Calculated properties

(111)-oriented polar orthorhombic Hf0.5Zr0.5O2 (space group Pca2_1) between short-circuited (0001)-oriented ruthenium electrodes, 6 cation planes thick, ordered alloy, hcp Ru strained to fit the film, abrupt single-domain model, polarization counted from cubic fluorite, with La in place of all the outermost cations and 1/2 O removed for each outermost cation at its top interface by r2SCAN+rVV10 (remark: not checked against measurements; such voltages were far off in lab checks, mostly with the wrong sign) -> (φn^top − φn^bottom)/e at zero displacement field 0.46 V